r²SCAN predicts that GeCl2 [Pnma] has a total magnetic moment per atom of 0.0 μB/atom.
HSE06 gives Cs2MnO2 [I4/mmm] a calculated direct band gap of 2.11 eV and a ρ of 4.19 g/cm3.
r²SCAN+U gives NaSrMnRuO$_{6}$ [P1] a heat of formation of -2.0 eV per atom.
r²SCAN predicts that ordered Ta$_{0.4}$Nb$_{0.6}$As$_{0.4}$P$_{0.6}$ [P6$_{3}$/mmc] has a rigidity modulus of 115 GPa and a Young modulus of 288 GPa.
a learned potential, on a structure that the potential relaxed and DFT didn't gives Li$_{11}$N$_{4}$ [Pm] a mean atomic volume of the structure optimised with a machine-learned potential and not with DFT of 8.89 A^3/atom, a MLIP formation energy (MLIP-relaxed structure, no DFT relaxation) of -0.361 eV per atom and a MLIP energy above competing phases (MLIP-relaxed structure, no DFT relaxation) of 78 meV atom⁻¹.
r²SCAN gives Lu3IrO6 [R-3] a calculated band gap of 2.6 eV.
r²SCAN predicts that YScPt$_{2}$ [P6$_{3}$/mmc] has an atomic volume of 20 A^3/atom.
r²SCAN gives RaBaCo$_{2}$O$_{6}$ [Pmc2$_{1}$] a heat of formation of -1.9 eV per atom.
r²SCAN predicts that ordered Rb$_{0.5}$Li$_{0.5}$N$_{3}$ [I4/mcm] has a calculated direct band gap of 4.68 eV.
PBE predicts that RbCuF$_{4}$ [I4/mcm] has a heat of formation of -1.9 eV per atom.
PBEsol gives Sm3Lu3MoTe2 [Amm2] a PBEsol energy gap between non-f states at the valency found in the Hubbard-I limit of 0.0 eV.
r²SCAN+rVV10 predicts that AgCrTe$_{2}$ [R3m] has a heat of formation of -0.3 eV per atom.